Computed values

When Al1 Ir1 Li1 Mg1 (No. 216) is calculated with DFT (PBEsol), the phonon contribution to the resistivity at T = 300 K along the best-conducting axis, including spin-orbit effects is 6.79 uOhm cm, the resistivity anisotropy ρ_max/ρ_min with SOC is 1, the Ziman resistivity ρ_e-ph at T = 77 K with spin-orbit coupling (SOC) is 1.00 uOhm cm, the temperature coefficient of the phonon-limited resistivity at 300 K with spin-orbit coupling is 0.38 % per K, the τ_Drude (300 K, SOC) is 17.6 fs and the Drude plasma frequency ω_p from PBEsol with SOC is 6.39 eV.
We ran DFT (PBEsol) on damiaoite (PtIn2) and found that its phonon contribution to the resistivity at T = 300 K along the best-conducting axis, including spin-orbit effects is 6.36 uOhm cm, its resistivity anisotropy ρ_max/ρ_min with SOC is 1, its Ziman resistivity ρ_e-ph at T = 77 K with spin-orbit coupling (SOC) is 1.27 uOhm cm, its temperature coefficient of the phonon-limited resistivity at 300 K with spin-orbit coupling is 0.35 % per K, its τ_Drude (300 K, SOC) is 13.6 fs and its Drude plasma frequency ω_p from PBEsol with SOC is 7.51 eV.
When Ir1 Li1 (No. 194) is calculated with DFT (PBEsol), the phonon contribution to the resistivity at T = 300 K along the best-conducting axis, including spin-orbit effects is 10.38 uOhm cm, the resistivity anisotropy ρ_max/ρ_min with SOC is 166.51, the Ziman resistivity ρ_e-ph at T = 77 K with spin-orbit coupling (SOC) is 2.63 uOhm cm, the temperature coefficient of the phonon-limited resistivity at 300 K with spin-orbit coupling is 0.357 % per K, the τ_Drude (300 K, SOC) is 10.1 fs and the Drude plasma frequency ω_p from PBEsol with SOC is 5.58 eV.
We ran DFT (PBEsol) on B1 Rh3 Th1 (No. 221) and found that its phonon contribution to the resistivity at T = 300 K along the best-conducting axis, including spin-orbit effects is 14.18 uOhm cm, its resistivity anisotropy ρ_max/ρ_min with SOC is 1, its Ziman resistivity ρ_e-ph at T = 77 K with spin-orbit coupling (SOC) is 2.30 uOhm cm, its temperature coefficient of the phonon-limited resistivity at 300 K with spin-orbit coupling is 0.376 % per K, its τ_Drude (300 K, SOC) is 71.7 fs and its Drude plasma frequency ω_p from PBEsol with SOC is 2.19 eV.